Calculated properties

## clean Si(001)-2×1, with its top layer of As, reaction In (adatom) + As (top layer) → In (top layer) + As (adatom) (an adatom's exchange into the top layer), 2.36 nm² cell
r²SCAN+rVV10 results
remark: not checked against measurements
energy change of the reaction: 0.77 eV

## aluminum nitride (AlN) (space group P6_3mc, hexagonal), N_i at the core of the mixed threading dislocation with b = 1/3⟨11-23⟩, Burgers vector 1/3⟨11-23⟩, line along [0001], glide plane (1-100), lowest core structure found, one defect per 10.0 Å of line
r²SCAN results
remark: not checked against measurements
Fermi level above the bulk VBM at which the defect in the bulk changes between charge states 0 and -1: 2.13 eV
Fermi level above the bulk VBM at which the defect in the bulk changes between charge states -1 and -3: 4.38 eV

## initially bare rutile GeO2(110), after replacing 1.9 O per nm² by 2 Br each, reaction O(surface) + 2 HBr(g) → 2 Br(surface) + H2O(g), 1.07 nm² cell
r²SCAN+rVV10 results
remark: not checked against measurements; sensitive to the slab's thickness
avg. reaction energy, zero to current coverage: -1.30 eV
mean energy of reaction for raising the coverage from 0.9 per nm² to this value: -1.28 eV

## GaN in the flat-layer P6_3/mmc-type hexagonal structure (planarity imposed), with Ca on 16.7% and Hf on 16.7% of cation sites, clamped to the wurtzite phase's (0001) plane at -2% biaxial strain, one quasi-random Ga32Ca8Hf8N48 cell
HSE06 on r²SCAN+rVV10 geometries results
remark: this method missed its lab check
calculated energy band gap (counting any defect levels): 2.59 eV

## Ca-Hf co-doped wurtzite AlN with 8.33% Ca and 8.33% Hf on the cation sites, (0001) film at 0% biaxial strain, one quasi-random Al40Ca4Hf4N48 cell, lowest unconstrained path found for polarization reversal in 48 formula units
r²SCAN results
remark: not checked against measurements
polarization switching barrier: 70.9 meV per formula unit

## rutile titanium dioxide (space group P4_2/mnm, tetragonal), Pt atom occupying a Ti lattice site (Pt_Ti), charge +2, spin 1, about C1 symmetry, nucleus: O with 3 Ti at 1.96 to 1.97 Å, 2.76 Å from the atom with the most spin, mean of 3 alike
HSE results
local p-channel spin population (PAW-sphere projection): 0.021 electrons

## a-In–Ga–Zn–O with cation ratio In:Ga:Zn = 1:4:1, Ga atom (bonded to 4 O at 1.82 to 1.88 Å) (the higher in coupling of 2 such), defect-free, quenched sample 8
HSE06 on r²SCAN geometries results
remark: such values missed their lab check; a learned potential made the glass
⁷¹Ga C_Q: 13.1 MHz

## interstitial H at the interfaces of Si3N4 on both polar surfaces of GaN, 3.7 Å into the GaN from interface 1, the Ga face, (0001), of GaN against Si3N4, bonded to 1 N at charge +1, bonded to 2 Ga at charge -1
r²SCAN results
remark: one site in one model; shallow levels aren't counted; its depth differs with its charge
equilibrium trap charge state with the Fermi level at E_v of GaN: 1 e
stable defect charge state at E_F = E_C of GaN: -1 e